{"formula": "epsilon-Ti2N", "case": "In_Ti center, substituted fraction x = 1/16", "xc": "r2SCAN+SOC", "DOS within ~0.4 eV of E_F [states/eV per atom]": 0.512}
{"formula": "Ba5Sr4", "sg": "I4/mmm", "case": "neutral Sr interstitial, 27-atom cell", "xc": "PBEsol", "DOS within ~0.4 eV of E_F [states/eV per atom]": 1.392}
{"formula": "Ti2Cr2AlC3 MAX phase", "case": "Hf_Ti center, x_Hf = 25%", "xc": "HSE06", "DOS within ~0.4 eV of E_F [states/eV per atom]": 0.180, "spin polarization around the Fermi energy [%]": -0.41, "total magnetization of the cell [μB]": 9.48, "largest atomic spin magnetic moment [μB]": 2.394}
{"formula": "S3 Ti2", "sg": "P-31c, No. 163", "case": "Ti_i (q = 0) center, 40-atom host supercell", "xc": "AM05", "DOS within ~0.4 eV of E_F [states/eV per atom]": 0.731}
{"formula": "Au1 Ni2 Sn4", "sg": "R-3m, No. 166", "case": "Li_Au center, substituted fraction x = 1/4", "xc": "SOGGA", "DOS within ~0.4 eV of E_F [states/eV per atom]": 0.382}
{"formula": "Mo3 S4 Se4 Sn1", "sg": "P3m1, No. 156", "xc": "r2SCAN", "DOS within ~0.4 eV of E_F [states/eV per atom]": 0.135}
{"formula": "Co4 Ge2 Ru3 Si2", "sg": "P3m1, No. 156", "xc": "r2SCAN", "DOS within ~0.4 eV of E_F [states/eV per atom]": 0.787, "spin polarization around the Fermi energy [%]": -27.49, "largest atomic spin magnetic moment [μB]": 1.981}
{"formula": "B2 TiRu", "sg": "Pm-3m, No. 221", "case": "La_Ti center, x_La = 6.25%", "xc": "HSE06", "DOS within ~0.4 eV of E_F [states/eV per atom]": 0.212}
{"formula": "Co4 Cr3 Fe1", "sg": "Fmm2, No. 42", "xc": "r2SCAN", "DOS within ~0.4 eV of E_F [states/eV per atom]": 0.976}
{"formula": "S8 Sn2 Ta1 Zr1", "sg": "P2/m, No. 10", "xc": "r2SCAN", "DOS within ~0.4 eV of E_F [states/eV per atom]": 0.234}
{"formula": "awaruite (Ni3Fe)", "case": "Ta_Fe center, substituted fraction x = 1/8", "xc": "r2SCAN+rVV10", "DOS within ~0.4 eV of E_F [states/eV per atom]": 0.586, "spin polarization around the Fermi energy [%]": -53.92, "total magnetization of the cell [μB]": 37.69, "largest atomic spin magnetic moment [μB]": 3.298}
{"formula": "B2 Ni1 W2", "sg": "Immm, No. 71", "case": "C_B center, substituted fraction x = 1/14", "xc": "PBEsol", "DOS within ~0.4 eV of E_F [states/eV per atom]": 0.316}
{"formula": "Sc6As2Te3Se", "sg": "C2/m", "case": "neutral Sc vacancy (next to 2 As, 1 Se and 3 Te), 36-atom cell", "xc": "HSE06", "DOS within ~0.4 eV of E_F [states/eV per atom]": 0.359}
{"formula": "Au7 Zn1", "sg": "Fm-3m, No. 225", "case": "Ga_Zn center, substituted fraction x = 1/4", "xc": "LDA", "DOS within ~0.4 eV of E_F [states/eV per atom]": 0.316}
{"formula": "A15 V3Ir", "sg": "Pm-3n", "case": "Pt substituting for Ir, 12.5% Pt", "xc": "r2SCAN+rVV10", "DOS within ~0.4 eV of E_F [states/eV per atom]": 0.760}
{"formula": "Ca4 Ir1", "sg": "I4_1/amd, No. 141", "xc": "r2SCAN", "DOS within ~0.4 eV of E_F [states/eV per atom]": 0.553}
{"formula": "Co1 Fe2 Ni3 Pt2", "sg": "P4mm, No. 99", "case": "V_Fe (q = 0) center (next to 8 Ni and 4 Pt), 32-atom host supercell", "xc": "r2SCAN+rVV10", "DOS within ~0.4 eV of E_F [states/eV per atom]": 0.665, "spin polarization around the Fermi energy [%]": -51.03, "total magnetization of the cell [μB]": 41.13, "largest atomic spin magnetic moment [μB]": 3.301}
{"formula": "Ta2 Zr1", "sg": "Fd-3m, No. 227", "case": "Ta_Zr (q = 0) center, 24-atom host supercell", "xc": "r2SCAN", "DOS within ~0.4 eV of E_F [states/eV per atom]": 1.748}
{"formula": "B2 Ge1 Mn5", "sg": "Fmmm, No. 69", "case": "B_Ge (q = 0) center, 32-atom host supercell", "xc": "vdW-DF-cx", "DOS within ~0.4 eV of E_F [states/eV per atom]": 0.858, "spin polarization around the Fermi energy [%]": 23.46, "total magnetization of the cell [μB]": 30, "largest atomic spin magnetic moment [μB]": 1.704}
{"formula": "GaAlAs2", "sg": "P-3m1", "case": "Zn substituting for Ga, 1 in 9", "xc": "HSE06", "remark": "doubtful", "DOS within ~0.4 eV of E_F [states/eV per atom]": 0.294}
{"formula": "Mg1 Ni2 O4", "sg": "Cmcm, No. 63", "case": "Sn_Ni center, substituted fraction x = 1/12", "xc": "r2SCAN+rVV10", "DOS within ~0.4 eV of E_F [states/eV per atom]": 0.185, "spin polarization around the Fermi energy [%]": 93.73, "total magnetization of the cell [μB]": 12, "largest atomic spin magnetic moment [μB]": 1.212}
{"formula": "Ag8 Ni1", "sg": "I4/mmm, No. 139", "case": "Pt_Ag center (next to 10 Ag and 2 Ni), substituted fraction x = 1/24", "xc": "HSE06", "DOS within ~0.4 eV of E_F [states/eV per atom]": 0.281}
{"formula": "TaNi2AlGe2", "sg": "I4mm", "xc": "HSEsol", "DOS within ~0.4 eV of E_F [states/eV per atom]": 0.275}
{"formula": "1T-TiSe2", "sg": "P-3m1", "case": "Te substituting for Ti, 1 in 9", "xc": "vdW-DF3-opt1", "DOS within ~0.4 eV of E_F [states/eV per atom]": 0.350}
{"formula": "C1 La4 Se3", "sg": "P2/c, No. 13", "case": "V_Se (q = 0) center (site 3 of 3), 32-atom host supercell", "xc": "r2SCAN", "DOS within ~0.4 eV of E_F [states/eV per atom]": 0.454}
{"formula": "Ga4 Pt3 Ru1 Y2", "sg": "P-4m2, No. 115", "case": "Y_i (q = 0) center, 30-atom host supercell", "xc": "BEEF-vdW", "DOS within ~0.4 eV of E_F [states/eV per atom]": 0.457}
{"formula": "In2 Ir1", "sg": "Fm-3m, No. 225", "case": "Ir_i (q = 0) center, 24-atom host supercell", "xc": "LAK", "DOS within ~0.4 eV of E_F [states/eV per atom]": 0.400}
{"formula": "Co1 Mg1 Ru1 Si1", "sg": "F-43m, No. 216", "case": "Si_Mg (q = 0) center, 32-atom host supercell", "xc": "SOGGA", "DOS within ~0.4 eV of E_F [states/eV per atom]": 0.502}
{"formula": "bcc Na", "case": "Bi_Na center, substituted fraction x = 1/32", "xc": "r2SCAN", "remark": "doubtful: the k-mesh, or the interpolation on it, may be too coarse", "DOS within ~0.4 eV of E_F [states/eV per atom]": 0.468}
{"formula": "HfTa2C2", "sg": "Immm", "case": "neutral Ta-on-Hf antisite, 35-atom cell", "xc": "TASK", "DOS within ~0.4 eV of E_F [states/eV per atom]": 0.286}
{"formula": "N6 Nb4 V1 Zr1", "sg": "R3, No. 146", "case": "Vac_N (q = 0) center (site 1 of 2), 48-atom host supercell", "xc": "HSE06", "DOS within ~0.4 eV of E_F [states/eV per atom]": 0.251}
{"formula": "L10 NbIr", "case": "W_Nb center, x_W = 6.25%", "xc": "OFR2", "DOS within ~0.4 eV of E_F [states/eV per atom]": 0.797}